Computed values

Q: What does HSE06 hybrid DFT give for beta-tungsten trioxide (Pbcn, no. 60) (under an applied pressure of 6 GPa) (remark: doubtful: two programs disagree under PBEsol)?
A: The ⟨dNN⟩ is 1.774 Å, the shortest W–neighbor distance in the first coordination shell is 1.750 Å and the longest W–X distance (X = first-shell neighbor) is 2.104 Å.

Q: What does r2SCAN meta-GGA give for tetragonal Y3Mg2Al (P4/mmm, no. 123) (lattice parameters set to Y3Ag2Al values)?
A: The ⟨dNN⟩ is 3.118 Å and the Mg-site bond length averaged over the 8 nearest neighbours is 3.168 Å.

Q: What does r2SCAN meta-GGA give for chalcopyrite CuBSe2 (I-42d) (+3% uniaxial strain along [110], other dimensions held)?
A: The ⟨dNN⟩ is 2.171 Å, the shortest Cu–neighbor distance in the first coordination shell is 2.392 Å and the longest Cu–X distance (X = first-shell neighbor) is 2.430 Å.

Task: estimate the r2SCAN meta-GGA result for orthorhombic AgGaSSe (I2_12_12_1, no. 24) (lattice parameters set to AgInSSe values).
Answer: ⟨dNN⟩ 2.487 Å and Ga-site bond length averaged over the 4 nearest neighbours 2.437 Å

Task: estimate the r2SCAN+D3(BJ) result for hexagonal bismuth sulfobromide (P6_3mc, no. 186) (lattice parameters set to BiSeBr values).
Answer: ⟨dNN⟩ 2.851 Å and S-site bond length averaged over the 3 nearest neighbours 2.744 Å

Q: What does r2SCAN meta-GGA give for orthorhombic Pd2Cd5Cu (Cmmm, no. 65) (lattice parameters set to Pd2Cd5Au values)?
A: The ⟨dNN⟩ is 2.894 Å and the Cu-site bond length averaged over the 12 nearest neighbours is 2.932 Å.

Q: What does r2SCAN meta-GGA give for rhombohedral Si5C3 (R3m, no. 160) (+2% uniaxial deformation along [0001], cell otherwise fixed)?
A: The ⟨dNN⟩ is 1.902 Å, the shortest C–neighbor distance in the first coordination shell is 1.652 Å and the longest C–X distance (X = first-shell neighbor) is 1.934 Å.

Q: What does r2SCAN meta-GGA give for RbCuO2 (Cmcm) (on the lattice of CsCuO2)?
A: The ⟨dNN⟩ is 2.091 Å and the Rb-site bond length averaged over the 6 nearest neighbours is 3.078 Å.

Task: estimate the r2SCAN meta-GGA result for hexagonal strontium telluride (P6_3/mmc, no. 194) (+2.4% uniaxial deformation along [11-20], cell otherwise fixed).
Answer: ⟨dNN⟩ 3.387 Å, shortest Te–neighbor distance in the first coordination shell 3.387 Å and longest Te–X distance (X = first-shell neighbor) 3.403 Å

Task: estimate the r2SCAN meta-GGA result for orthorhombic RbO2Cl (Cmcm, no. 63) (shear strain of +3.6% between the [001] and [100] directions).
Answer: ⟨dNN⟩ 1.913 Å, shortest Cl–neighbor distance in the first coordination shell 1.573 Å and longest Cl–X distance (X = first-shell neighbor) 1.573 Å

Task: estimate the r2SCAN meta-GGA result for trigonal lithium hexafluorosilicate (P-31m, no. 162) (lattice parameters set to Li2TiF6 values).
Answer: ⟨dNN⟩ 1.804 Å and Si-site bond length averaged over the 6 nearest neighbours 1.712 Å

Q: What does r2SCAN meta-GGA give for 8H-SiC (P63mc) (+3% uniaxial strain along [0001], other dimensions held)?
A: The ⟨dNN⟩ is 1.895 Å, the shortest C–neighbor distance in the first coordination shell is 1.894 Å and the longest C–X distance (X = first-shell neighbor) is 1.940 Å.

Q: What does HSE06 hybrid DFT give for trigonal ordered Cd0.25Hg0.25Zn0.5Se (P3m1, no. 156) (shear strain of +4.5% between the [11-20] and [1-100] directions)?
A: The ⟨dNN⟩ is 2.535 Å, the shortest Cd–neighbor distance in the first coordination shell is 2.616 Å and the longest Cd–X distance (X = first-shell neighbor) is 2.646 Å.

Task: estimate the r2SCAN meta-GGA result for tetragonal osmium dioxide (P4_2/mnm, no. 136) (shear strain of +3.6% between the [110] and [001] directions).
Answer: ⟨dNN⟩ 1.947 Å, shortest Os–neighbor distance in the first coordination shell 1.946 Å and longest Os–X distance (X = first-shell neighbor) 2.016 Å

Q: What does r2SCAN meta-GGA give for trigonal V3Mo3Al2C4 (P-3m1, no. 164) (lattice parameters set to Ta3Mo3Al2C4 values)?
A: The ⟨dNN⟩ is 2.234 Å and the mean distance between the V site and its first-shell neighbors is 2.107 Å.

Q: What does r2SCAN meta-GGA give for tetragonal MgAgCu2 (P4/mmm, no. 123) (lattice parameters set to MgRhCu2 values)?
A: The ⟨dNN⟩ is 2.615 Å and the Ag-site bond length averaged over the 12 nearest neighbours is 2.655 Å.

Task: estimate the r2SCAN meta-GGA result for orthorhombic Cu5ZnAl2 (Cmmm, no. 65) (lattice parameters set to Ni5ZnAl2 values).
Answer: ⟨dNN⟩ 2.462 Å and Cu-site bond length averaged over the 12 nearest neighbours 2.520 Å

Q: What does HSE06 hybrid DFT give for tetragonal ZnSc2GeN4 (I-4, no. 82) (lattice parameters set to ZnSc2SnN4 values)?
A: The ⟨dNN⟩ is 2.005 Å and the Ge-site bond length averaged over the 4 nearest neighbours is 1.921 Å.

Task: estimate the r2SCAN+rVV10 result for trigonal TiMnTe4 (P-3m1, no. 164) (shear strain of +0.75% between the [11-20] and [0001] directions).
Answer: ⟨dNN⟩ 2.731 Å, shortest Ti–neighbor distance in the first coordination shell 2.773 Å and longest Ti–X distance (X = first-shell neighbor) 2.775 Å

Task: estimate the r2SCAN meta-GGA result for orthorhombic TiV2Si6 (C222, no. 21) (lattice parameters set to TiNb2Si6 values).
Answer: ⟨dNN⟩ 2.566 Å and V-site bond length averaged over the 10 nearest neighbours 2.685 Å

Q: What does r2SCAN meta-GGA give for tetragonal Rb2SeI4 (I4/mmm, no. 139) (lattice parameters set to K2SeI4 values)?
A: The ⟨dNN⟩ is 3.070 Å and the Rb-site bond length averaged over the 8 nearest neighbours is 3.687 Å.

Q: What does r2SCAN meta-GGA give for orthorhombic CuGeTe (Pmn2_1, no. 31) (lattice parameters set to PdGeTe values)?
A: The ⟨dNN⟩ is 2.573 Å and the Cu-site bond length averaged over the 6 nearest neighbours is 2.612 Å.

Q: What does HSE06 hybrid DFT give for MgLa2ZrO6 (R-3) (on the lattice of MgLa2TiO6)?
A: The ⟨dNN⟩ is 2.066 Å and the Zr-site bond length averaged over the 6 nearest neighbours is 2.035 Å.

Q: What does HSE06 hybrid DFT give for beta-strontium cyanamide (shear strain of +1.8% between the [11-20] and [0001] directions)?
A: The ⟨dNN⟩ is 1.580 Å, the shortest C–neighbor distance in the first coordination shell is 1.228 Å and the longest C–X distance (X = first-shell neighbor) is 1.228 Å.

Task: estimate the r2SCAN meta-GGA result for trigonal CaCo2O6 (P-31m, no. 162) (+2.25% uniaxial deformation along [11-20]) (remark: doubtful: the cells may differ in a second way, such as a distortion that only some of them made, so their differences needn't come from the stated change).
Answer: ⟨dNN⟩ 1.869 Å, shortest Co–neighbor distance in the first coordination shell 1.804 Å and longest Co–X distance (X = first-shell neighbor) 1.847 Å

Task: estimate the DFT (PBEsol) result for sylvite (potassium chloride) (lattice parameters set to TlCl values).
Answer: ⟨dNN⟩ 3.164 Å and K-site bond length averaged over the 6 nearest neighbours 3.164 Å

Q: What does HSE06 hybrid DFT give for tetragonal Sr3PtO4 (I4/mmm, no. 139)?
A: The ⟨dNN⟩ is 2.239 Å, the a is 6.139 Å, the lattice parameter c is 6.698 Å and the mean distance between the Sr site and its first-shell neighbors is 2.660 Å.

Task: estimate the r2SCAN meta-GGA result for orthorhombic LaNi2PC (Cmcm, no. 63) (lattice parameters set to LaNi2PN values).
Answer: ⟨dNN⟩ 2.130 Å and C-site bond length averaged over the 2 nearest neighbours 1.933 Å

Q: What does r2SCAN meta-GGA give for tetragonal GaAl2N3 (I-4m2, no. 119) (+2.4% uniaxial deformation along [100], cell otherwise fixed)?
A: The ⟨dNN⟩ is 1.912 Å, the shortest Ga–neighbor distance in the first coordination shell is 1.957 Å and the longest Ga–X distance (X = first-shell neighbor) is 1.970 Å.

Q: What does DFT (PBEsol) give for orthorhombic niobium (Fddd, no. 70) ((010)-plane biaxial strain: +1.5%, cell clamped out of plane)?
A: The ⟨dNN⟩ is 2.774 Å, the shortest Nb–neighbor distance in the first coordination shell is 2.774 Å and the longest Nb–X distance (X = first-shell neighbor) is 3.008 Å.

Q: What does HSE06 hybrid DFT give for trigonal Rb2PtC2 (P-3m1, no. 164) (lattice parameters set to Cs2PtC2 values)?
A: The ⟨dNN⟩ is 2.242 Å and the Rb-site bond length averaged over the 9 nearest neighbours is 3.570 Å.

Q: What does r2SCAN meta-GGA give for triclinic Mn3HgTe4 (P1, no. 1) (+3% uniaxial deformation along [010], cell otherwise fixed)?
A: The ⟨dNN⟩ is 2.767 Å, the shortest Hg–neighbor distance in the first coordination shell is 2.860 Å and the longest Hg–X distance (X = first-shell neighbor) is 2.879 Å.